{"compound": "a free-standing (100) film of 6 cation layers cut from polar orthorhombic (Pca21) HfO2", "system": "polar axis c, 1×2 cell, bare, doped with 2 N for O and 1 O vacancy per 51 Å² cell, dopants in the outermost cation layer", "method": "one-shot HSE06 on r2SCAN+rVV10 orbitals and geometries", "remark": "not checked against measurements; the doped film is only metastable", "solution energy (taking up NH3 and giving off H2O) [eV per N]": 2.586}
{"compound": "m-Hf0.5Zr0.5O2 (-111) slab in vacuum (P21/c, 6 cation layers)", "system": "Hf and Zr in alternate planes, bare, doped with 2 N for O and 1 O vacancy per 44 Å² cell, dopants in the middle layers", "method": "LDA on r2SCAN+rVV10 geometries", "remark": "not checked against measurements", "solution energy (taking up NH3 and giving off H2O) [eV per N]": 3.198, "magnitude of the change on doping in the vacuum-level step [eV]": 0.25}
{"compound": "m-ZrO2 (-111) slab in vacuum (P21/c, 6 cation layers)", "system": "bare, doped with 2 N for O and 1 O vacancy per 44 Å² cell, dopants in the middle layers", "method": "one-shot HSE06 on r2SCAN+rVV10 orbitals and geometries", "remark": "not checked against measurements", "solution energy (taking up NH3 and giving off H2O) [eV per N]": 2.960}